{"compound": "Pd3Ca", "space_group": "Pm-3m", "method": "phonons alone in r²SCAN, at 300 K", "electron λ_mfp (300 K, r2SCAN) [nm]": 16.6}
{"compound": "CaZn5", "space_group": "P6/mmm", "method": "phonons alone in r²SCAN, at 300 K", "electron λ_mfp (300 K, r2SCAN) [nm]": 10.9}
{"compound": "Li2PdGe", "space_group": "F-43m", "method": "phonons alone in r²SCAN, at 300 K", "electron λ_mfp (300 K, r2SCAN) [nm]": 8.3}
{"compound": "InY3N", "space_group": "Pm-3m", "method": "phonons alone in r²SCAN, at 300 K", "electron λ_mfp (300 K, r2SCAN) [nm]": 9.6}
{"compound": "tetratin triphosphide", "space_group": "R-3m", "method": "phonons alone in r²SCAN, at 300 K", "electron λ_mfp (300 K, r2SCAN) [nm]": 9.7}
{"compound": "ZrScCN", "space_group": "P4/mmm", "method": "phonons alone in r²SCAN, at 300 K", "electron λ_mfp (300 K, r2SCAN) [nm]": 39.1}
{"compound": "Ti4Tc2C5", "space_group": "P-3m1", "method": "phonons alone in r²SCAN, at 300 K", "electron λ_mfp (300 K, r2SCAN) [nm]": 3.9}
{"compound": "BeRhCoTi", "space_group": "F-43m", "method": "phonons alone in r²SCAN, at 300 K", "electron λ_mfp (300 K, r2SCAN) [nm]": 64.3}
{"compound": "Au2ThSi2", "space_group": "I4/mmm", "method": "phonons alone in r²SCAN, at 300 K", "electron λ_mfp (300 K, r2SCAN) [nm]": 7.1}
{"compound": "InCdPt4Si", "space_group": "P4/mmm", "method": "phonons alone in r²SCAN, at 300 K", "electron λ_mfp (300 K, r2SCAN) [nm]": 25.3}
{"compound": "SnThAs", "space_group": "P4/nmm", "method": "phonons alone in r²SCAN, at 300 K", "electron λ_mfp (300 K, r2SCAN) [nm]": 5.2}
{"compound": "Ti5ON4", "space_group": "R-3m", "method": "phonons alone in r²SCAN, at 300 K", "electron λ_mfp (300 K, r2SCAN) [nm]": 1.6}
{"compound": "Lu2PS", "space_group": "R-3m", "method": "phonons alone in r²SCAN, at 300 K", "electron λ_mfp (300 K, r2SCAN) [nm]": 10.9}
{"compound": "ScBC", "space_group": "P-6m2", "method": "phonons alone in r²SCAN, at 300 K", "electron λ_mfp (300 K, r2SCAN) [nm]": 35.4}
{"compound": "Hf2Si", "space_group": "I4/mcm", "method": "phonons alone in r²SCAN, at 300 K", "electron λ_mfp (300 K, r2SCAN) [nm]": 10.4}
{"compound": "CdPtSr", "space_group": "P-62m", "method": "phonons alone in r²SCAN, at 300 K", "electron λ_mfp (300 K, r2SCAN) [nm]": 17.3}